| Formula | Symmetry | System | Theory | Result |
|---|---|---|---|---|
| RuPt2 | No. 164 | - | HSE06 | density of states within about 0.2 eV of the Fermi level 0.941 states/eV per atom; mean Fermi velocity 5.143 10⁵ m/s |
| ZrMo3C4 | No. 139 | cell parameters taken from ZrTa3C4 | r2SCAN+D3(BJ)-ATM | density of states within about 0.2 eV of the Fermi level 0.579 states/eV per atom |
| Zr2Au3In2 | No. 166 | - | HSE06 | density of states within about 0.2 eV of the Fermi level 0.509 states/eV per atom |
| SiGe | No. 146 | at 5 GPa | PBEsol | density of states within about 0.2 eV of the Fermi level 0.188 states/eV per atom |
| Sb3Se2 | No. 166 | - | WC | density of states within about 0.2 eV of the Fermi level 0.619 states/eV per atom |
| GaSn2 | No. 12 | - | MS-PBEl | density of states within about 0.2 eV of the Fermi level 0.473 states/eV per atom; mean Fermi velocity 11.50 10⁵ m/s |
| ScMo5 | C2/m | - | OFR2 | density of states within about 0.2 eV of the Fermi level 0.682 states/eV per atom |
| TaCr2N | No. 65 | - | HSE06 | density of states within about 0.2 eV of the Fermi level 0.489 states/eV per atom; mean Fermi velocity 4.556 10⁵ m/s |